Simulation summary

Task: estimate the ωB97X-D3(BJ) result for gaseous V(NtBu)I3⁻ (doublet, anion of: (tert-butylimido)triiodovanadium).
Answer: Hirshfeld charge q(V) 0.18 e, net Hirshfeld charge on the t-butylimido ligand -0.23 e, per-atom I Hirshfeld charge -0.32 e, integrated spin density on the V atom (Hirshfeld partitioning) 1.09, net spin on the NC(CH₃)₃ ligand by Hirshfeld partitioning -0.19 and Hirshfeld spin population per I atom 0.03